Formula	Symmetry	Functional	Bulk modulus B [GPa]
orthorhombic Ti₃SiO₈	Immm, #71	PBEsol	239
La5YNi4Au4	P-1	MACE-MPA-0 (machine-learned potential)	63
orthorhombic Ta₂NbGaN	Cmc2₁, #36	PBEsol	235
tetragonal AuAg₂SiSe₄	I4̄2m, #121	PET-MAD-S 1.6 (machine-learned potential)	54
tetragonal Sr₅Pt₂Sn	I4/mcm, #140	PBEsol	35
triclinic Mg₂Zn₃S₂O₃	P1, #1	MACE-MPA-0+D3(BJ) (machine-learned potential)	88
tetragonal Co₈Au	I4/mmm, #139	r2SCAN	202
Ge3AsP2	C2/m	MACE-MPA-0+D3(BJ) (machine-learned potential)	47
Ba2AuO2Cl	R-3m	r2SCAN	46
orthorhombic Sr₂MgSb₂	Cmc2₁, #36	SevenNet-0 (machine-learned potential)	30
monoclinic Al₄S₄TeSe	Cm, #8	rev-vdW-DF2	32
tetragonal Nb₄ZnSi	P4/mcc, #124	PET-OMAD-S (machine-learned potential)	162
rhombohedral Ti₂PSe₂	R3̄m, #166	rVV10	54
tetragonal Nb₅Mo₃	P4/mmm, #123	PBEsol	218
orthorhombic Zr₆AlGaSe₂	Amm2, #38	r2SCAN	112
orthorhombic Ba₃Sr₂Pd	Immm, #71	optB88-vdW	13